Simulation summary

PBEsol on HSE06 geometries predicts that Pd on Al's site in α-Al2O3 in R-3c (charge -2, spin 1/2, about C1 symmetry, nucleus: Pd with 6 O at 2.07 to 2.43 Å, part of the defect and with the most spin) (remark: transition-metal guests' couplings missed their lab check; the orbital term is left out, and may be large) has a Fermi contact hyperfine coupling of ¹⁰⁵Pd of 62.8 MHz and an anisotropic hyperfine parameter b for ¹⁰⁵Pd (A∥ = a + 2b) of -41.3 MHz.